DFT results

At the r2SCAN+rVV10 on r2SCAN geometries level, one impact of a neutral 35 eV Ar atom on Si₃N₄ (amorphous, with F and NH, rearranged) (incident along the normal, aimed at a point 0.1 Å from the middle of the widest gap between the top atoms, on a line that passes 0.24 Å from H 1.7 Å below the top and 0.37 Å from N 2.5 Å below the top, slab at 0 K, at the moment of the greatest force on the projectile) (remark: not checked against measurements; one trajectory, not a mean; a learned potential made the glass) shows a potential energy (relative to the slab at rest and the projectile far away) of 10.92 eV.
At the r2SCAN+rVV10//rev-vdW-DF2 level, the reaction Al(N(CH3)2)Cl* → Al(N(CH3)2)* + Cl* on Al-terminated D023-ZrAl3(110) (remark: the same calculation in rev-vdW-DF2 missed its lab check) shows an activation barrier from the adsorbed reactant of 0.69 eV.
According to r2SCAN+rVV10 on rev-vdW-DF2 geometries, an ordered monolayer of the sulfonic acid C18H38O3S (R-SO3H → RSO3* + ½ H2, R = octadecyl) on (110) face of bare tantalum (remark: this kind of calculation missed its lab check) has a packing density with the lowest energy per molecule (out of 3.72, 4.35 and 5.21) of 3.72 molecules/nm².
At the HSE06 on r2SCAN geometries level, an In atom (bonded to 6 O; 2.69 Å from the defect) at interstitial H (charge +1; as a hydroxyl; nearest metals Ga at 2.6 Å, In at 2.7 Å, In at 2.7 Å, Ga at 3.0 Å and Zn at 3.4 Å) in InGaZnO₄ with an amorphous structure (remark: such values missed their lab check, which had only other elements; a learned potential made the glass; includes a lasting rearrangement of the glass) shows a quadrupole coupling C_Q of ¹¹⁵In of -262 MHz.
At the r2SCAN with a full core hole level, a hydroxyl's O at interstitial H (charge +1) in amorphous In-Ga-Zn oxide (In:Ga:Zn = 1:4:1) (remark: such values missed their lab check; a learned potential made the glass; some sites include a lasting rearrangement of the glass) shows an onset of the O K-edge absorption (where the cross-section reaches 0.25 Mb, with 1 eV broadening, calibrated to ZnO's measured peak, mean over the 6 sites where it's bonded to 1 In and 1 Ga) of 533.62 eV, an onset of the O K-edge absorption (where the cross-section reaches 0.25 Mb, with 1 eV broadening, calibrated to ZnO's measured peak, mean over the 3 sites where it's bonded to 1 In and 2 Ga) of 533.93 eV, an onset of the O K-edge absorption (where the cross-section reaches 0.25 Mb, with 1 eV broadening, calibrated to ZnO's measured peak, mean over the 4 sites where it's bonded to 1 In, 1 Ga and 1 Zn) of 533.89 eV, a centroid of the O K-edge absorption (over 528 to 548 eV, with 1 eV broadening, calibrated to ZnO's measured peak, mean over 32 sites) of 539.51 eV, a centroid of the O K-edge absorption (over 528 to 548 eV, with 1 eV broadening, calibrated to ZnO's measured peak, lowest of 32 sites) of 538.80 eV and a centroid of the O K-edge absorption (over 528 to 548 eV, with 1 eV broadening, calibrated to ZnO's measured peak, highest of 32 sites) of 540.03 eV.
According to HSE06 on r2SCAN+rVV10 geometries, polar orthorhombic (Pca21) HfO₂ with Mg on 6.25% of the cation sites and compensating vacancies on 3.12% of the O sites ((111) film at 0% biaxial strain, one quasi-random Hf30Mg2O62 cell, uniform polarization reversal with the polar and spacer layers swapping roles) (remark: the band's highest image may be no saddle; another path to the same state is lower) has a calculated band gap (at the transition state) of 5.42 eV.
At the RPBE level, a single W adatom on Al(111) under 3% of biaxial compression (remark: the same calculation in r2SCAN+rVV10 missed its lab check on metal adatoms; the adatom is metastable, as it's lower once it enters or rearranges the surface) shows an adsorption energy from the free atom (negative if bound) of -3.980 eV.
At the ωB97X-D3(BJ) level, gaseous Al(OH)(Me-amd)2 (name: bis(N,N'-dimethylacetamidinato)(hydroxo)aluminium) shows a Al-O distance of 1.738 Å, a shortest Al-N distance (center to ligand) of 1.926 Å, a longest Al-N distance (center to ligand) of 2.035 Å, a smallest N-Al-N angle of 67 degrees, a largest N-Al-N angle of 157 degrees and a smallest N-Al-O angle of 100 degrees.
At the r2SCAN+rVV10//rev-vdW-DF2 level, the reaction Al(CH3CH(CH2)CH3)2(Cp)* → Al(CH3CH(CH2)CH3)2* + (Cp)* on Al/Cu-terminated η2-CuAl(001) (axes b < c < a) (remark: the same calculation in rev-vdW-DF2 missed its lab check; an adsorbate's ring lies on the surface, and has nearly left its metal) shows an activation barrier from the adsorbed reactant of 0.30 eV.
According to DFT (PBEsol), the band of the C-H stretch of CH2 bonded to three Mo (the lower in wavenumber of 2 such; one mode per cell) at the reacting site after the step Me* → CH2* + H* (earlier: Me is adsorbed alone) on bare Mo(110) (1.1 nm² cell) (remark: not checked against measurements; the product may have lower forms) has an infrared intensity (per cell, field normal to the surface) of 0.6 km/mol.
At the optB86b-vdW on r2SCAN geometries level, diffusion of interstitial iron in tungsten hemicarbide (W₂C) [P3̄1m] (remark: not checked against measurements) shows a migration barrier (within the (001) plane) of 1.76 eV, a migration barrier (in all three dimensions) of 1.78 eV and a solution energy at the highest saddle (against bulk Fe) of 4.60 eV.
According to r2SCAN molecular dynamics, the recoil ejection of H from the surface of Si₀.₅Ge₀.₅ (100) (2×1) dimer-reconstructed surface, one H per dimer atom, with 13.1 extra O/nm² (kick along the outward normal to the H atom, which has 1 H-O bond to the surface and is outermost, 1.22 nm² cell at 0 K, one trajectory after a recoil of 6.822 eV) has a kinetic energy of the H along the normal (at 1.53 fs) of 5.55 eV, a kinetic energy of the H along the normal (at 3.34 fs) of 2.79 eV, a kinetic energy of the H along the normal (at 6.22 fs) of 0.72 eV and a kinetic energy of the H along the normal (at 12.96 fs) of 0.12 eV.
At the RPBE level, F transport along the (112̄4)/[11̄00] symmetric tilt grain boundary in hexagonal close-packed Ru (remark: the same calculation in r2SCAN missed its lab check) shows a segregation energy from its most stable site in bulk Ru (negative if bound) of -1.76 eV.
According to HISS, O_i near the a-Al₂O₃/1L-MoS₂ interface (2.1 Å into the amorphous Al2O3 from interface 1, bonded to 1 Al + 1 O at charge +2, bonded to 2 Al + 1 H at charge -2) (remark: one site in one model; one charge is only metastable; the glass itself may hold the carrier; its depth differs with its charge; the same calculation in HSE06 missed its lab check) has a transition level above valence band of monolayer MoS2 (+1/0) of -0.04 eV.
At the ωB97M-V/SMD//B3LYP-D4 with no outer waters and a literature proton hydration energy level, the aqueous equilibrium [Sn(SO4)(H2O)3] ⇌ [Sn(SO4)(OH)(H2O)2]⁻ + H⁺ (ligand, in any protonation state: sulfate) (remark: this method missed its lab check; the method's mean absolute error on like measurements is 4.1 log units) shows a pKa at 25 °C of 2.8 and a standard Gibbs energy of reaction at 25 °C of 16.0 kJ/mol.
At the TASK on r2SCAN geometries level, bulk BAs (F-43m) in which Cd substitutes for 3.12% of the B (N_Cd = 1.1×10²¹ cm⁻³) (periodic array of neutral dopants, at the undoped r2SCAN lattice, no spin-orbit coupling) (remark: the same calculation in HSE06 missed its lab check) shows a calculated change in the band gap (undoped host with as many holes in jellium) of 0.020 eV, an optical effective mass (undoped host with as many holes in jellium) of 0.312 m_e and a unscreened plasma energy (undoped host with as many holes in jellium) of 2.25 eV.